Crystal	Symmetry	System	Method	Remark	Result	observed
TiCoRuCu	F-43m	-	hybrid DFT (HSE06)	-	DOS within ~0.2 eV of EF 0.336 states/eV per atom; spin polarisation near the Fermi level -38.21 %; largest atomic spin magnetic moment 1.904 μB	-
Nd2AuZnSi2	P-6m2	under 4 GPa	DFT (PBEsol)	doubtful: the average over energy may be far from the value at the Fermi level itself, and can even change the other way	DOS within ~0.2 eV of EF 2.769 states/eV per atom	-
LaYGaIn	F-43m	-	HSE12	without LO-TO splitting	highest optical phonon frequency at Γ 136 1/cm	-
Ag2SnGeAs2	P1	on the lattice of Au2SnGeAs2	hybrid DFT (HSE06)	-	theoretical band-gap energy 0.00 eV	-
TiTa2Ru5Al2	P4/mmm	-	DFT (PBEsol)	-	bulk modulus K 239 GPa	-
NaLiAg2HfS4	P-42m	-	DFT (r2SCAN)	-	calculated density 4.107 g/cm³; ⟨dNN⟩ 2.502 Å; cell length a 6.047 Å; unit-cell parameter c 6.109 Å; average distance between Ag and its 4 nearest neighbours 2.596 Å; average distance between Li and its 4 nearest neighbours 2.486 Å	-
Ag2Ge4Sb5As	Cm	-	r2SCAN+SOC	-	DOS within ~0.4 eV of EF 0.178 states/eV per atom	-
TiZrCu2	P4mm	-	hybrid DFT (HSE06)	-	DOS within ~0.2 eV of EF 0.493 states/eV per atom; average band velocity magnitude at EF 4.806 10⁵ m/s; G_Hill 59.90 GPa; E_Hill 155.1 GPa; elastic stiffness coefficient c11 181.9 GPa; elastic stiffness coefficient c12 87.91 GPa	-
DyCoSi3	I4mm	in the unit cell of DyIrSi3	DFT (r2SCAN)	-	net spin moment 0.95 Bohr magnetons per atom	-
Ge4C	R3m	(0001) plane strained biaxially by +3%	DFT (r2SCAN)	without LO-TO splitting	highest optical phonon frequency at Γ 630 1/cm	-
Ba2HfFeO6	Fm-3m	-	DFT (LDA)	doubtful: it includes the strain energy of another functional's geometry	formation energy per atom -2.97 eV atom⁻¹	-
In7N2P4As	R3m	-1.5% [11-20] uniaxial strain	GFN1-xTB (tight binding)	-	strain-induced change in total energy 1.081 meV atom⁻¹; uniaxial stress (tension positive) -0.889 GPa	-
CdZn3O4	Amm2	-	SevenNet-0 (machine-learned potential)	-	formation energy per atom -1.31 eV atom⁻¹	-
Ni2PdO4	Cmmm	-	HISS	-	largest atomic spin magnetic moment 1.758 μB	-
In3Ga2AsP4	R3m	-	DFT (r2SCAN)	-	mean atomic volume 24.1 A^3/atom	-
TaTiC2	P4/mmm	-	DFT (r2SCAN)	-	basal-plane ρλ 9.542 10⁻¹⁶ Ω m²; c-axis resistivity scaling figure of merit (ρ0λ) 9.487 10⁻¹⁶ Ω m²	-
BaYCuS3	Cmcm	-	DFT (PBEsol)	doubtful	average high-frequency dielectric constant 7.008; long-wavelength index of refraction (isotropic average) 2.647	-
W8NbMo	P-1	(001) plane strained biaxially by -3%	DFT (r2SCAN)	-	cell length a 5.114 Å; b-axis length 5.115 Å; unit-cell parameter c 6.452 Å; calculated density 17.77 g/cm³; ⟨dNN⟩ 2.670 Å; smallest first-neighbour distance of niobium 2.681 Å	-
Sc2SiTe	R-3m	(10-10) plane strained biaxially by -1%	DFT (r2SCAN)	-	lattice strain Δd/d0 of the (10-10) planes 0.769 %	-
CaAgIn5	P4/mmm	-	hybrid DFT (HSE06)	-	DOS within ~0.2 eV of EF 0.401 states/eV per atom	-
pyrochlore Sc2Si2O7	-	-3% biaxial strain in (111), no Poisson relaxation	DFT (PBEsol)	-	ε(0) 18.2	-
Ga2SiSe	I-42d	-1% biaxial strain in the (100) plane	PBEsol+D3	-	theoretical band-gap energy 1.03 eV	-
AlGa	P-6m2	-	r2SCAN+SOC	doubtful	average band velocity magnitude at EF 15.79 10⁵ m/s	-
TbMn2B2	I4/mmm	-	DFT (PBEsol)	not the ground state	lowest q = 0 optical phonon frequency ν_opt (minus sign if imaginary) 167.1 1/cm	-
Zn3CdO2S2	C2	-	DFT (r2SCAN)	-	mean atomic volume 16.3 A^3/atom	-
Si3Ge2Sn	I-4m2	under 2 GPa	PET-MAD-S 1.6 (machine-learned potential)	-	mean atomic volume 22.6 A^3/atom	-
chalcopyrite CuGaSe2	-	under 2 GPa	DFT (r2SCAN)	without LO-TO splitting	highest optical phonon frequency at Γ 257 1/cm	CuGaSe2 (chalcopyrite, I-42d) at ambient pressure: highest zone-centre phonon = 273 cm⁻¹ (single crystal, E mode, Raman)
Cs2PoI6	I4/m	-	optB88-vdW	doubtful	hole effective mass (harmonic mean over directions) 0.933 m0	-
CsHO	Cmc2_1	(001) plane strained biaxially by +3%	hybrid DFT (HSE06)	-	theoretical lowest direct bandgap 5.088 eV; strain-induced change in total energy 1.673 meV atom⁻¹; average in-plane stress (tensile positive) 0.480 GPa	-
ZnSnSe	P3m1	-	hybrid DFT (HSE06)	-	formation energy per atom -0.17 eV atom⁻¹	-
Ti4NiPd	Cmmm	-	PET-OMat-S (machine-learned potential)	-	mean atomic volume 15.4 A^3/atom	-
Ti2Ta3WC3	P3m1	-	hybrid DFT (HSE06)	-	theoretical band-gap energy 0.00 eV	-